crystal; symmetry; case; theory; remark; result
aluminum nitride; -; titanium on the aluminum site; DD-RSH-CAM; this method missed its lab check on levels; emission FWHM at 300 K for hole capture in charge state 0 0.68 eV
wurtzite cadmium selenide; P63mc; phosphorus on the selenium site; HSE; "a lower state may be missing; a charge may not be stable; not checked against measurements"; emission FWHM at 300 K for electron capture in charge state 0 0.31 eV
tungstenite (tungsten disulfide); P63/mmc; carbon on the sulfur site; DD-RSH-CAM; -; emission FWHM at 300 K for electron capture in charge state 0 0.18 eV
magnesium oxide; -; nitrogen on the oxygen site; DD-RSH-CAM; this method missed its lab check on levels; emission FWHM at 300 K for electron capture in charge state 0 0.80 eV